PET-OMAD-S (machine-learned potential) predicts that IrCuZnAl (I-4m2, No. 119) has a B_0 of 170 GPa. r²SCAN+D3(BJ)-ATM+SOC gives GaSbO3 (R3m, No. 160) (at 1.5 GPa) a volume of 12.3 Å³ per atom. DFT (PBEsol) predicts that scheelite strontium tungsten oxide (+1.6% uniaxial strain parallel to [110]) has a calculated direct band gap of 4.401 eV. PET-OMat-S (machine-learned potential) gives Cs3Rb3ZnHg2Te3 (Imm2, No. 44) a formation energy per atom of -0.70 eV per atom. r2SCAN meta-GGA gives PbSnSSe (R-3m) (-3% biaxial strain in the (0001) plane, other dimensions held) (remark: without LO-TO splitting) a highest optical phonon frequency at Γ of 242 cm⁻¹. DFT (PBEsol) predicts that Ta2MoPt (Fm-3m, No. 225) has a mean density of states in a window of roughly ±0.2 eV centred on E_F of 1.023 states/eV per atom and a Fermi velocity averaged over the Fermi surface of 3.858 10⁵ m/s. DFT (PBEsol) predicts that pyrochlore Lu2Zr2O7 has a lowest q = 0 optical phonon frequency ν_opt (minus sign if imaginary) of 14.52 cm⁻¹, an average high-frequency dielectric constant of 4.933, a n_∞ (orientational average) of 2.221 and a Δn (n_e − n_o) of 0.000. DFT (PBEsol) predicts that TaAgAl (I4mm) (remark: without LO-TO splitting) has a highest optical phonon frequency at Γ of 300 cm⁻¹.